Crystal & Space group & Case & lab value & Theory & Remark & Result \\
\hline
Al1 Co1 F6 & R-3 & - & - & BLYP & - & N(E) within ~0.4 eV of E$_F$ 0.481 states/eV per atom; spin polarization around the Fermi energy -98.84 %; highest spin moment of any atom 3.135 Bohr magnetons \\
orthorhombic ordered Sc$_{0.4}$In$_{0.4}$Ga$_{0.2}$N & Immm & neutral F$_{\mathrm{i}}$, 30-atom cell, from the pure elements & - & HSE06 & doubtful: it includes the strain energy of another functional's geometry & E$_{form}$ -0.40 eV \\
monoclinic Ni$_7$In$_3$ & C2/m & (010)-oriented surface, 3.8 Å film & - & BLYP & doubtful & work function Φ 4.02 eV \\
trigonal U$_2$PN$_2$ & P-3m1 & - & ordered moment 1.7 μB (for U, 4.2 K) & r2SCAN & - & N(E) within ~0.4 eV of E$_F$ 0.862 states/eV per atom; spin polarization around the Fermi energy 83.45 %; highest spin moment of any atom 1.509 Bohr magnetons \\